Calculated properties

Sc2VPt9 in P4/mmm; r2SCAN; formation energy: -0.9 eV atom⁻¹
Rb4U3NbO12 in Im-3m; r²SCAN+U; size of the spin moment per uranium atom with spin-orbit interaction included: 0.85 μ_B
Tl2Mg3Cl8 in C2/m; r²SCAN+rVV10; V/N: 27 Å^3/atom
K2LiPu3O12 in R-3m; HSE06; theoretical band gap: 2.4 eV
Sr2InAs2 in Cmc21; HSE06; theoretical energy gap including spin-orbit interaction: 0.00 eV
Sc5Pt4Au in P4/mmm; r2SCAN; R(450 nm): 16 %; R(550 nm): 46 %; R(633 nm): 63 %; R(650 nm): 65 %
AgV6O15 in Cm; r²SCAN+U; shear modulus: 43.2 GPa; tensile modulus: 112 GPa; transverse contraction ratio: 0.29; ρ_calc: 4.17 g/cm³; modulus of hydrostatic compression: 78.6 GPa; elastic anisotropy (universal index): 1.2
KAmSe2 in R-3m; r²SCAN+rVV10; mean atoms-in-molecules (AIM) basin volume for K: 21.5 Å³; mean atoms-in-molecules (AIM) basin volume for Am: 21.5 Å³; mean atoms-in-molecules (AIM) basin volume for Se: 38.3 Å³
Sr2MnN3 in Cmce; r2SCAN; electron effective mass: 1.80 m0
SnNb(PO4)3 in R3c; r²SCAN with spin–orbit coupling; Eg (r2SCAN+SOC): 3.59 eV
lithium aluminum sulfate in C2/m; r2SCAN; ΔE(VB1–VB2): 0.35 eV
Ba2ScNpO6 in Fm-3m; r2SCAN; theoretical band gap: 1.0 eV